Within PBEsol (partly with r2SCAN force constants) + T-matrix and Boltzmann transport, Ti substituting for In (Ti$_\text{In}$) in GaInZnO$_4$ in R3m (modeled as ordered, q = +1 defects at 1E20/cm³, no phonon scattering by electrons or holes) (remark: the same calculation in r2SCAN missed its lab check on dopants that give free carriers; the change in the bonds probably reaches beyond the atoms calculated; the real, disordered material conducts heat much less well) is found to have a mean phonon-defect scattering rate τ⁻¹ at 0.5 THz from the mass perturbation V$_M$ alone of 0.0055 ns⁻¹, a mean phonon-defect scattering rate τ⁻¹ at 1 THz from the mass perturbation V$_M$ alone of 0.083 ns⁻¹, a mean phonon-defect scattering rate τ⁻¹ at 1.5 THz from the mass perturbation V$_M$ alone of 0.45 ns⁻¹, a mean phonon-defect scattering rate τ⁻¹ at 2 THz from the mass perturbation V$_M$ alone of 0.98 ns⁻¹, a mean phonon-defect scattering rate τ⁻¹ at 3 THz from the mass perturbation V$_M$ alone of 10 ns⁻¹ and a mean phonon-defect scattering rate τ⁻¹ at 4 THz from the mass perturbation V$_M$ alone of 20 ns⁻¹. Mo in Im-3m was studied in rev-vdW-DF2, where its minimum Mo-Mo distance equals 2.727 Å.